- In2Ga2STe3 [P3m1]: r2SCAN+D3(BJ) lattice constant a 4.084 Å, lattice constant c 17.00 Å
- MnFe<sub>3</sub>(010) [Cmmm, no. 65], 6.0 Å thick film: DFT (PBE) (remark: doubtful) mean distance to the nearest neighbour 2.436 Å, distance between the film's outermost nuclei 4.045 Å, shortest distance between two atoms 2.429 Å
- HfPdSi, (001) surface slab, around 11 angstroms thick, outermost silicon swapped out for lead: DFT-LDA work function 4.0 eV
- orthorhombic magnesium silicon nitride, O substitutional on N (site 1 of 2), substituted fraction x = 1/16: LAK (remark: doubtful: it includes the strain energy of another functional's geometry) substitution energy 1.1 eV
- NaAlSSe(11-20) [R3m, no. 160], 16.2 Å thick film: r2SCAN meta-GGA electron affinity 2.7 eV
- Pt<sub>8</sub>SiGe<sub>3</sub> [P4/mmm, no. 123]: DFT (PBE) energy of formation -0.5 eV/atom
- Mg<sub>2</sub>SnGeO<sub>6</sub> [R3, no. 146]: DFT (PBEsol) lattice constant a 5.132 Å, lattice constant c 13.64 Å
- monoclinic ZrO2 [P21/c], (001) surface, 7.8 Å film: PBE0@PBE electron affinity 2.2 eV; vs experimental value: ZrO2 (phase not stated): electron affinity = 2.4 eV
- In<sub>3</sub>P<sub>2</sub>Sb(010) [Imm2, no. 44], 12.9 Å thick film: DFT (PBEsol) electron affinity 4.2 eV
- Ga<sub>2</sub>SeS [Cm, no. 8], freestanding sheet, 2-layer: PBE+D3(BJ) mean electron mass 0.19 m_e
- Ta<sub>2</sub>NbN<sub>3</sub> [Pmm2, no. 25], neutral vacancy on the Ta sublattice (site 3 of 3), relative to the pure elements, supercell of 24 atoms: DFT (PBE) (remark: doubtful: it includes the strain energy of another functional's geometry) defect formation energy 4.9 eV
- SnGe<sub>3</sub>Se<sub>2</sub>Te<sub>2</sub> [Pm, no. 6]: rVV10 lattice constant a 4.578 Å, lattice constant b 4.194 Å, lattice constant c 11.92 Å